1. MgSnSe2 [P4/nmm]: DFT (r2SCAN) (remark: doubtful: it includes the strain energy of another functional's geometry) E_f -0.69 eV atom⁻¹
2. Sb2Fe2Al2O9 [Pbam]: PBE+U E_f -2.29 eV atom⁻¹
3. HfNbV2O8 [P2]: DFT-PBE E_f -2.66 eV atom⁻¹
4. gold dioxide (AuO2) [Cmcm]: MACE-MPA-0 (machine-learned potential) (remark: doubtful: it includes the strain energy of another functional's geometry) E_f 0.14 eV atom⁻¹
5. Zr3SnO8 [Pm-3m]: DFT (r2SCAN) E_f -3.14 eV atom⁻¹
6. ordered Sn1.5Si0.5C [P3m1]: rVV10 E_f 0.43 eV atom⁻¹
7. molybdenum triselenide (MoSe3) [Pm-3m]: DFT (r2SCAN) E_f 0.14 eV atom⁻¹
8. RbCuVO4 [P31c]: PBE+U E_f -1.92 eV atom⁻¹